- FrRuCl6 in R-3: HSE12 (remark: not the ground state; doubtful) harmonic mean of the directional hole effective masses 4.812 m_e
- KInS in P21/m: r2SCAN+rVV10+SOC harmonic mean of the directional hole effective masses 0.461 m_e
- Ba4CaSe5 in R-3m: DFT-PBEsol harmonic mean of the directional hole effective masses 0.530 m_e, Hill shear modulus 23.71 GPa, polycrystalline Young's modulus (Hill) 59.88 GPa, elastic stiffness coefficient c11 70.19 GPa, elastic stiffness coefficient c12 23.83 GPa
- Pb2SnI6 in R-3m: DFT-r2SCAN harmonic mean of the directional hole effective masses 2.327 m_e
- Zn2HfO4 in C2/m: DFT-PBEsol harmonic mean of the directional hole effective masses 1.249 m_e, Hill shear modulus 44.40 GPa, polycrystalline Young's modulus (Hill) 117.0 GPa, Voigt-Reuss-Hill Poisson ratio ν_VRH 0.318, polycrystalline longitudinal sound velocity 4.883 km/s
- Ba4Y3LuO10 in Cm: DFT-PBEsol (remark: doubtful) harmonic mean of the directional hole effective masses 0.881 m_e
- Cu2ZnCl4 in I-42m: PBEsol+D3 harmonic mean of the directional hole effective masses 1.440 m_e
- Mg3Cd2HgTe6 in P3m1: MVS harmonic mean of the directional hole effective masses 0.438 m_e
- Pb2SrHf2O7 in I4/mmm: HLE16 harmonic mean of the directional hole effective masses 1.373 m_e
- K2AlTlI6 in R3: DFT-PBEsol (remark: doubtful) harmonic mean of the directional hole effective masses 1.308 m_e
- ordered Mo0.5W0.5O3 in P-1: DFT (LDA) harmonic mean of the directional hole effective masses 2.564 m_e
- Li2TiF6 in P-31m: MS2 harmonic mean of the directional hole effective masses 2.177 m_e
- ordered SrLaAgSe2.5S0.5 in C2/m: DFT-r2SCAN harmonic mean of the directional hole effective masses 0.467 m_e, highest phonon frequency at q = 0 for the cell used in the calculation 242.2 cm^-1, mixing enthalpy with respect to C2/m SrLaAgSe3 and C2/m SrLaAgS3 8.120 meV per atom
- Li4CuNBrCl in Imm2: HISS harmonic mean of the directional hole effective masses 1.167 m_e, Hill shear modulus 20.90 GPa, polycrystalline Young's modulus (Hill) 53.18 GPa, highest phonon frequency at q = 0 for the cell used in the calculation 770.0 cm^-1, mixing enthalpy with respect to Immm Li4CuNBr2 and Immm Li4CuNCl2 3.959 meV per atom, Voigt-Reuss-Hill Poisson ratio ν_VRH 0.272
- NaAgZnSiTe4 in I-4: r2SCAN+D4 (remark: doubtful) harmonic mean of the directional hole effective masses 0.335 m_e
- Ge2MgS2Te in P3m1: DFT-PBEsol harmonic mean of the directional hole effective masses 0.453 m_e, Hill shear modulus 26.30 GPa, polycrystalline Young's modulus (Hill) 67.54 GPa, elastic stiffness coefficient c11 107.5 GPa, elastic stiffness coefficient c12 35.67 GPa